Computed values

Crystal	Symmetry	Case	Functional	Remark	Result
tetragonal BaHAt	P4/nmm	neutral Ba self-interstitial (Baᵢ), 24-atom supercell	PBEsol+SOC	doubtful: the moment doesn't fit the electron count, so bands are partly filled on this k-mesh	total spin magnetic moment of the cell 1.826 Bohr magnetons; maximum local spin moment 0.128 Bohr magnetons; largest magnitude of the atomic orbital moment μ_L 0.012 Bohr magnetons
FeSi-type ruthenium monosilicide	-	Ir incorporated on the Ru sublattice (Ir_Ru), Ir doping level: 25%	DFT-HSE06	doubtful	total spin magnetic moment of the cell 1 Bohr magnetons; maximum local spin moment 0.313 Bohr magnetons
wurtzite gallium(III) phosphide	-	Se incorporated on the Ga sublattice (Se_Ga), Se doping level: 4.17%	revPBE0	-	total spin magnetic moment of the cell 1 Bohr magnetons; maximum local spin moment 0.224 Bohr magnetons
orthorhombic Cd₆SSe₂Te₃	C222	Sb incorporated on the Se sublattice (Sb_Se), 1 out of 4	DD-r2SCANH	doubtful	total spin magnetic moment of the cell 1 Bohr magnetons
rhombohedral Ti₃VTe₈	R-3m	neutral vacant Ti site (Va_Ti), 24-atom supercell	HSEsol	-	total spin magnetic moment of the cell 2.518 Bohr magnetons; maximum local spin moment 1.923 Bohr magnetons
orthorhombic Ni₃V₂O₈ (nickel orthovanadate)	Cmce	Ru incorporated on the vanadium sublattice (Ru_V), 1 out of 4	TM	-	total spin magnetic moment of the cell 11 Bohr magnetons; maximum local spin moment 1.577 Bohr magnetons
tetragonal NbPO₅ (niobium oxide phosphate)	P4/nmm	Sn incorporated on the Nb sublattice (Sn_Nb), 1 out of 4	r2SCAN+SOC	-	total spin magnetic moment of the cell 0.974 Bohr magnetons; maximum local spin moment 0.609 Bohr magnetons; largest magnitude of the atomic orbital moment μ_L 0.168 Bohr magnetons
trigonal Cd₆SSeTe₄	P3m1	Sb incorporated on the Te sublattice (Sb_Te) (site 3 of 4), 1 out of 12	DFT (LDA)	doubtful: the moment doesn't fit the electron count, so bands are partly filled on this k-mesh	total spin magnetic moment of the cell 0.555 Bohr magnetons; maximum local spin moment 0.079 Bohr magnetons
2H-copper(I) aluminate	-	Ru incorporated on the Al sublattice (Ru_Al), Ru doping level: 5.56%	AM05	-	total spin magnetic moment of the cell 1 Bohr magnetons; maximum local spin moment 0.726 Bohr magnetons
rhombohedral K₂ScTlCl₆	R3	Ba incorporated on the K sublattice (Ba_K) (site 1 of 2), 1 out of 8	DFT (LDA)	-	total spin magnetic moment of the cell 1 Bohr magnetons; maximum local spin moment 0.170 Bohr magnetons
trigonal ZrSn₂O₆	P-31m	Sc incorporated on the Zr sublattice (Sc_Zr), 1 out of 6	DFT-PBEsol	-	total spin magnetic moment of the cell 0.982 Bohr magnetons; maximum local spin moment 0.060 Bohr magnetons
rhombohedral La₄Zr₃O₁₂	R-3	neutral vacant Zr site (Va_Zr) (site 1 of 2), 38-atom supercell	DFT-PBEsol	-	total spin magnetic moment of the cell 4 Bohr magnetons; maximum local spin moment 0.556 Bohr magnetons
orthorhombic WMoSSe₃	Pmm2	Cl incorporated on the S sublattice (Cl_S), 1 out of 8	r2SCAN+D3(BJ)	-	total spin magnetic moment of the cell 1 Bohr magnetons; maximum local spin moment 0.445 Bohr magnetons
cubic MoCoGa	F-43m	Mn incorporated on the Co sublattice (Mn_Co), 1 out of 8	TM	doubtful: the moment doesn't fit the electron count, so bands are partly filled on this k-mesh	total spin magnetic moment of the cell 0.667 Bohr magnetons; maximum local spin moment 0.587 Bohr magnetons
monoclinic La₂SiO₅ (lanthanum oxyorthosilicate)	P2₁/c	Bi incorporated on the Si sublattice (Bi_Si), 1 out of 4	AM05	-	total spin magnetic moment of the cell 0.999 Bohr magnetons; maximum local spin moment 0.319 Bohr magnetons
monoclinic SrAgVO₄	P2₁/m	Mo incorporated on the vanadium sublattice (Mo_V), 1 out of 4	DFT-r2SCAN	-	total spin magnetic moment of the cell 1 Bohr magnetons; maximum local spin moment 0.357 Bohr magnetons
hexagonal Bi₂Si₃O₉	P6₃/m	W incorporated on the Si sublattice (W_Si), 1 out of 6	DFT (LDA)	-	total spin magnetic moment of the cell 2 Bohr magnetons; maximum local spin moment 1.338 Bohr magnetons
n = 2 Ruddlesden–Popper Sr₃Ti₂O₇	-	Lu incorporated on the Sr sublattice (Lu_Sr) (12-fold site), 1 out of 6	optB88-vdW	doubtful	total spin magnetic moment of the cell 0.400 Bohr magnetons; maximum local spin moment 0.124 Bohr magnetons
tilasite (CaMgAsO₄F)	-	Bi incorporated on the Ca sublattice (Bi_Ca), 1 out of 4	DFT-r2SCAN	-	total spin magnetic moment of the cell 1 Bohr magnetons; maximum local spin moment 0.270 Bohr magnetons
orthorhombic Na₂Pd₃O₄	Immm	neutral vacant Na site (Va_Na), 36-atom supercell	DFT (LDA)	doubtful	total spin magnetic moment of the cell 0.002 Bohr magnetons; maximum local spin moment 0.000 Bohr magnetons
monoclinic P₂S₅ (diphosphorus pentasulfide)	C2/c	Cl incorporated on the S sublattice (Cl_S) (site 2 of 3), 1 out of 40	DFT (LDA)	-	total spin magnetic moment of the cell 1 Bohr magnetons; maximum local spin moment 0.321 Bohr magnetons
orthorhombic Pb₇SSe₄Te₂	Fmm2	In incorporated on the Pb sublattice (In_Pb) (site 3 of 7), 1 out of 14	TASK	doubtful	total spin magnetic moment of the cell 0.500 Bohr magnetons; maximum local spin moment 0.111 Bohr magnetons
Cd4SSe3	P3m1	Ag substituting for Cd (site 3 of 8), 1 in 24	DFT-HSE06	doubtful	total spin magnetic moment of the cell 0.000 Bohr magnetons; maximum local spin moment 0.000 Bohr magnetons
rhombohedral Tl₂InBiBr₆	R3	neutral H interstitial (Hᵢ), 30-atom supercell	BEEF-vdW	-	total spin magnetic moment of the cell 1 Bohr magnetons; maximum local spin moment 0.291 Bohr magnetons
rhombohedral Ta₃WO₆	R3	vanadium incorporated on the Ta sublattice (site 3 of 3), 1 out of 12	HSEsol	-	total spin magnetic moment of the cell 0.004 Bohr magnetons; maximum local spin moment 2.193 Bohr magnetons
trigonal AcHgO₆I	P312	neutral I self-interstitial (Iᵢ), 27-atom supercell	BLYP	-	total spin magnetic moment of the cell 1 Bohr magnetons; maximum local spin moment 0.377 Bohr magnetons
trigonal Hf₄Cr₂CN₅	P-3m1	neutral vacant Hf site (Va_Hf) (next to 3 C and 3 N), 48-atom supercell	HSE12s	-	total spin magnetic moment of the cell 21.09 Bohr magnetons; maximum local spin moment 2.655 Bohr magnetons
trigonal K₂PdNiH₆	P-3m1	Al incorporated on the Ni sublattice (Al_Ni), 1 out of 6	DFT-r2SCAN	doubtful	total spin magnetic moment of the cell 0.868 Bohr magnetons; maximum local spin moment 0.224 Bohr magnetons
6H-perovskite Ba₃CaRu₂O₉	-	neutral Ru self-interstitial (Ruᵢ), 30-atom supercell	DFT-PBEsol	not the ground state	total spin magnetic moment of the cell 8 Bohr magnetons; maximum local spin moment 1.115 Bohr magnetons
trigonal Ag₆Mo₂O₇F₃Cl	P3m1	H incorporated on the O sublattice (H_O) (site 2 of 3), 1 out of 14	DFT-PBEsol	-	total spin magnetic moment of the cell 1 Bohr magnetons; maximum local spin moment 0.435 Bohr magnetons
monoclinic KNa₂PO₃S	Cm	Cl incorporated on the S sublattice (Cl_S), 1 out of 4	DFT-r2SCAN	-	total spin magnetic moment of the cell 1 Bohr magnetons; maximum local spin moment 0.143 Bohr magnetons
monoclinic BaTi₂AlO₆	Cm	neutral H interstitial (Hᵢ), 30-atom supercell	DFT-r2SCAN	-	total spin magnetic moment of the cell 2 Bohr magnetons; maximum local spin moment 0.503 Bohr magnetons